Simulation summary

When cubic Laves phase CaPt2 (temperature: 1200) is calculated with self-consistent phonons (a learned potential corrected by r2SCAN, on DFT's structure as the potential relaxed it when warm), the lowest static phonon frequency in the supercell at 1200 K (SCPH, r2SCAN-corrected potential) is 41 cm-1, the static frequency of the softest cell-doubling mode at 1200 K (SCPH, r2SCAN-corrected potential) is 46 cm-1, the static frequency of the lowest-lying zone-centre optic mode at 1200 K by SCPH with an interatomic potential corrected to the r2SCAN level is 70 cm-1, the σ^A (1200 K, SCPH, r²SCAN-corrected MLIP, incl. zero-point motion) is 0.37, the mean atomic volume at 1200 K by SCPH with an r²SCAN-corrected machine-learned force field is 19.35 Å^3/atom and the SCPH phonon free energy at 1200 K using a machine-learned potential corrected to r2SCAN is -593.8 meV atom⁻¹.